Simulation summary

Within PBEsol, SnGe2SeTe2 [#156] is found to have a heat of formation of -0.21 eV per atom.

Within PBE, SmPtGa3 [I-4m2] is found to have a heat of formation of -0.66 eV per atom.